Simulation summary

At the r2SCAN+rVV10 level, SrBeBiH (No. 156) shows a formation energy of -0.61 eV/atom.
At the r2SCAN+rVV10 level, KBa₂In₃Br₈ (No. 1) shows a formation energy of -1.67 eV/atom.
According to optB86b-vdW, TeSe₂ (No. 166) has a formation energy of -0.01 eV/atom.
According to r²SCAN, W₃O₆(BO₃)₂ (No. 8) has a formation energy of -2.34 eV/atom.
According to r²SCAN, Ca₆P₃N (No. 146) has a formation energy of -1.20 eV/atom.
According to vdW-DF-cx, SrCu₂O₃ (No. 65) has a formation energy of -1.42 eV/atom.
At the r2SCAN+rVV10 level, ZnSnTe₅ (No. 82) shows a formation energy of -0.20 eV/atom.
According to r2SCAN+rVV10, GeO₂ (germanium dioxide) (No. 162) has a formation energy of -1.72 eV/atom. As measured, GeO2 (phase not stated) has a formation enthalpy of -580 kJ/mol (298 K).